r²SCAN gives N-doped amorphous In-Zn-O (one N_O, In:Zn = 1:5) (O site, d(O–Zn) = 1.96, 1.98, 2.00 Å and d(O–In) = 2.23 Å in the defect-free cell) (remark: a learned potential made the glass; not checked against measurements, and a related check on crystals missed; one site in one model; in a larger cell the conduction band may take its electrons) an incorporation energy of ½N2 into the O vacancy (initial charge 0, final charge -1, Fermi energy at the CBM, negative if exothermic) of 0.50 eV and an incorporation energy of ½N2 into the O vacancy (initial charge +2, final charge -1, Fermi energy at the CBM, negative if exothermic) of 0.78 eV.

r²SCAN predicts that a substitutional nitrogen impurity (N_O) in amorphous In-Ga-Zn-O of composition In:Ga:Zn = 2:1:1 (O site originally coordinated by Ga (1.87 Å) and two In (2.05 and 2.14 Å)) (remark: a learned potential made the glass; not checked against measurements, and a related check on crystals missed; one site in one model) has an incorporation energy of ½N2 into the O vacancy (initial charge 0, final charge -1, Fermi energy at the CBM, negative if exothermic) of 0.67 eV and an incorporation energy of ½N2 into the O vacancy (initial charge +2, final charge -1, Fermi energy at the CBM, negative if exothermic) of 0.15 eV.

HSE06 (relaxed in HSE06) gives F on O's site in amorphous In-Ga-Zn oxide (In:Ga:Zn = 3:1:1) (at an O site originally bonded to Zn at 1.96 Å, Zn at 2.06 Å, In at 2.08 Å, Zn at 2.14 Å) (remark: a learned potential made the glass; not checked against measurements; one site in one model) an incorporation energy of ½F2 into the O vacancy (initial charge 0, final charge +1, Fermi energy at the CBM, negative if exothermic) of -4.36 eV and an incorporation energy of ½F2 into the O vacancy (initial charge +2, final charge +1, Fermi energy at the CBM, negative if exothermic) of -4.35 eV.

DD-PBE0 gives the O-site N dopant in low-density a-InGaZnO4 (5.24 g/cc) (site: O, original bonds: O–Ga 1.80 Å, O–Ga 1.87 Å, O–Zn 1.95 Å) (remark: a learned potential made the glass; not checked against measurements, and a related check on crystals missed; one site in one model) an incorporation energy of ½N2 into the O vacancy (initial charge 0, final charge -1, Fermi energy at the CBM, negative if exothermic) of -0.06 eV and an incorporation energy of ½N2 into the O vacancy (initial charge +2, final charge -1, Fermi energy at the CBM, negative if exothermic) of -0.85 eV.

HSE06 (relaxed in HSE06) predicts that Cl-doped amorphous In-Zn-O (one Cl_O, In:Zn = 1:3) (O site, first-shell Zn at 1.92, 1.96, 1.99 and 2.02 Å in the undefected cell) (remark: a learned potential made the glass; not checked against measurements; one site in one model; includes a lasting rearrangement of the glass) has an incorporation energy of ½Cl2 into the O vacancy (initial charge 0, final charge +1, Fermi energy at the CBM, negative if exothermic) of -2.66 eV and an incorporation energy of ½Cl2 into the O vacancy (initial charge +2, final charge +1, Fermi energy at the CBM, negative if exothermic) of -1.96 eV.

HSE06 (relaxed in HSE06) predicts that a substitutional nitrogen impurity (N_O) in amorphous In-Ga-Zn-O of composition In:Ga:Zn = 2:1:3 (O site originally coordinated by Zn (1.89 Å) and two In (2.05 and 2.12 Å)) (remark: a learned potential made the glass; not checked against measurements, and a related check on crystals missed; one site in one model) has an incorporation energy of ½N2 into the O vacancy (initial charge 0, final charge -1, Fermi energy at the CBM, negative if exothermic) of 1.46 eV and an incorporation energy of ½N2 into the O vacancy (initial charge +2, final charge -1, Fermi energy at the CBM, negative if exothermic) of 1.74 eV.

r²SCAN predicts that N-doped amorphous In-Zn-O (one N_O, In:Zn = 5:1) (O site, first-shell In at 2.08, 2.13, 2.17 and 2.27 Å in the undefected cell) (remark: a learned potential made the glass; not checked against measurements, and a related check on crystals missed; one site in one model) has an incorporation energy of ½N2 into the O vacancy (initial charge 0, final charge -1, Fermi energy at the CBM, negative if exothermic) of 1.08 eV and an incorporation energy of ½N2 into the O vacancy (initial charge +2, final charge -1, Fermi energy at the CBM, negative if exothermic) of 2.16 eV.

HSE gives N-doped amorphous Ga-Zn-O (one N_O, Ga:Zn = 1:2) (site: O, original bonds: O–Ga 1.83 Å, O–Ga 1.85 Å, O–Zn 1.99 Å) (remark: a learned potential made the glass; not checked against measurements, and a related check on crystals missed; one site in one model) an incorporation energy of ½N2 into the O vacancy (initial charge 0, final charge -1, Fermi energy at the CBM, negative if exothermic) of -0.61 eV and an incorporation energy of ½N2 into the O vacancy (initial charge +2, final charge -1, Fermi energy at the CBM, negative if exothermic) of -2.19 eV.

HSE gives F-doped amorphous In-Ga-O (one F_O, In:Ga = 1:5) (O site, d(O–Ga) = 1.91, 2.06, 2.07 Å and d(O–In) = 2.33 Å in the defect-free cell) (remark: a learned potential made the glass; not checked against measurements; one site in one model) an incorporation energy of ½F2 into the O vacancy (initial charge 0, final charge +1, Fermi energy at the CBM, negative if exothermic) of -4.39 eV and an incorporation energy of ½F2 into the O vacancy (initial charge +2, final charge +1, Fermi energy at the CBM, negative if exothermic) of -4.71 eV.

HSE gives Cl on O's site in amorphous Ga-Zn oxide (Ga:Zn = 2:1) (at an O site originally bonded to Ga at 1.85 Å, Ga at 2.03 Å, Zn at 2.12 Å, Zn at 2.15 Å) (remark: a learned potential made the glass; not checked against measurements; one site in one model) an incorporation energy of ½Cl2 into the O vacancy (initial charge 0, final charge +1, Fermi energy at the CBM, negative if exothermic) of -1.71 eV and an incorporation energy of ½Cl2 into the O vacancy (initial charge +2, final charge +1, Fermi energy at the CBM, negative if exothermic) of -2.40 eV.

HSE predicts that N-doped amorphous Ga-Zn-O (one N_O, Ga:Zn = 1:5) (first shell of the O site before the defect is introduced: Ga at 1.87 Å, Zn at 2.02, 2.03 and 2.12 Å) (remark: a learned potential made the glass; not checked against measurements, and a related check on crystals missed; one site in one model) has an incorporation energy of ½N2 into the O vacancy (initial charge 0, final charge -1, Fermi energy at the CBM, negative if exothermic) of -0.28 eV and an incorporation energy of ½N2 into the O vacancy (initial charge +2, final charge -1, Fermi energy at the CBM, negative if exothermic) of -0.37 eV.

HSE predicts that F-doped amorphous In-Ga-O (one F_O, In:Ga = 3:1) (on a fourfold-coordinated O site with Ga (1.89, 1.98 Å) and In (2.15, 2.45 Å) neighbors in the defect-free host) (remark: a learned potential made the glass; not checked against measurements; one site in one model) has an incorporation energy of ½F2 into the O vacancy (initial charge 0, final charge +1, Fermi energy at the CBM, negative if exothermic) of -5.00 eV and an incorporation energy of ½F2 into the O vacancy (initial charge +2, final charge +1, Fermi energy at the CBM, negative if exothermic) of -3.36 eV.

HSE06 (relaxed in HSE06) gives a substitutional nitrogen impurity (N_O) in amorphous In-Ga-Zn-O of composition In:Ga:Zn = 2:3:1 (O site originally coordinated by Ga (1.83 Å) and two In (2.01 and 2.33 Å)) (remark: a learned potential made the glass; not checked against measurements, and a related check on crystals missed; one site in one model) an incorporation energy of ½N2 into the O vacancy (initial charge 0, final charge -1, Fermi energy at the CBM, negative if exothermic) of 0.82 eV and an incorporation energy of ½N2 into the O vacancy (initial charge +2, final charge -1, Fermi energy at the CBM, negative if exothermic) of -1.11 eV.

HSE predicts that N on O's site in amorphous In-Ga-Zn oxide (In:Ga:Zn = 5:1:6) (at an O site originally bonded to Zn at 1.91 Å, Zn at 1.93 Å, Zn at 1.94 Å, Zn at 1.98 Å) (remark: a learned potential made the glass; not checked against measurements, and a related check on crystals missed; one site in one model) has an incorporation energy of ½N2 into the O vacancy (initial charge 0, final charge -1, Fermi energy at the CBM, negative if exothermic) of 0.84 eV and an incorporation energy of ½N2 into the O vacancy (initial charge +2, final charge -1, Fermi energy at the CBM, negative if exothermic) of 0.66 eV.

HSE06 (relaxed in HSE06) predicts that N on O's site in amorphous Ga-Zn oxide (Ga:Zn = 5:1) (at an O site originally bonded to Ga at 1.79 Å, Ga at 1.88 Å, Ga at 1.91 Å) (remark: a learned potential made the glass; not checked against measurements, and a related check on crystals missed; one site in one model) has an incorporation energy of ½N2 into the O vacancy (initial charge 0, final charge -1, Fermi energy at the CBM, negative if exothermic) of -0.32 eV.

HSE06 (relaxed in HSE06) predicts that a substitutional chlorine impurity (Cl_O) in amorphous In-Ga-Zn-O of composition In:Ga:Zn = 1:1:4 (where the host O had bonds of 1.84, 1.99, 2.18 and 2.25 Å to Ga, Zn, In and Zn, respectively) (remark: a learned potential made the glass; not checked against measurements; one site in one model) has an incorporation energy of ½Cl2 into the O vacancy (initial charge 0, final charge +1, Fermi energy at the CBM, negative if exothermic) of -1.76 eV and an incorporation energy of ½Cl2 into the O vacancy (initial charge +2, final charge +1, Fermi energy at the CBM, negative if exothermic) of -2.20 eV.